ωB97X-D3(BJ) run on the gas-phase addition CrO2Cl2 + CH3OH → CrO(CH3O)(OH)Cl2 finished: Hirshfeld charge on the Cr in the first reactant = 0.70 e, H-O distance (reacting bond in the second reactant) = 0.96 Å, H-O Mayer bond order (reacting bond in the second reactant) = 0.98